{"formula": "Sc3PN", "sg": "Pnma", "xc": "r²SCAN", "shear modulus G [GPa]": 79, "E [GPa]": 196}
{"formula": "Ir2OsTe8", "sg": "P-1, triclinic", "xc": "r2SCAN+rVV10", "shear modulus G [GPa]": 64, "E [GPa]": 154}
{"formula": "Ag2HgGeTeSe3", "sg": "P1, triclinic", "xc": "r²SCAN", "shear modulus G [GPa]": 12, "E [GPa]": 29}
{"formula": "HfMn6Sn6", "sg": "P6/mmm", "xc": "r²SCAN", "shear modulus G [GPa]": 52, "E [GPa]": 123}
{"formula": "Cu2HgIn2S5", "sg": "C222_1, orthorhombic", "xc": "r²SCAN", "shear modulus G [GPa]": 24, "E [GPa]": 64}
{"formula": "zirconium dialuminide", "sg": "Fd-3m, cubic", "xc": "r²SCAN", "shear modulus G [GPa]": 104, "E [GPa]": 244}
{"formula": "Ca4AuZn3", "sg": "P4/mmm, tetragonal", "xc": "r²SCAN", "shear modulus G [GPa]": 24, "E [GPa]": 60}
{"formula": "La2RhAu", "sg": "P21/m", "xc": "r²SCAN", "shear modulus G [GPa]": 18, "E [GPa]": 49}
{"formula": "palladium", "xc": "r2SCAN+rVV10", "shear modulus G [GPa]": 62, "E [GPa]": 169, "measured": "shear modulus 44.1 GPa (polycrystal, 293 K), Young's modulus 123 GPa (fcc)"}
{"formula": "Pd5Al6", "sg": "P-3m1, trigonal", "xc": "r²SCAN", "shear modulus G [GPa]": 58, "E [GPa]": 153}
{"formula": "Y7Zr8NbN16", "sg": "P-1, triclinic", "xc": "r²SCAN", "shear modulus G [GPa]": 154, "E [GPa]": 374}
{"formula": "HfNb2C2", "sg": "Immm, orthorhombic", "xc": "r2SCAN+rVV10", "shear modulus G [GPa]": 140, "E [GPa]": 346}
{"formula": "Ti15VO24", "sg": "P1, triclinic", "xc": "r2SCAN+U", "shear modulus G [GPa]": 74, "E [GPa]": 198}
{"formula": "Hf2CoIn", "sg": "Fm-3m", "xc": "r2SCAN+rVV10", "shear modulus G [GPa]": 49, "E [GPa]": 131}
{"formula": "Sr7Pb3N2", "sg": "I4/mmm", "xc": "r²SCAN", "shear modulus G [GPa]": 13, "E [GPa]": 35}
{"formula": "Cr3GaC2", "sg": "P6_3/mmc, hexagonal", "xc": "r²SCAN", "shear modulus G [GPa]": 66, "E [GPa]": 172}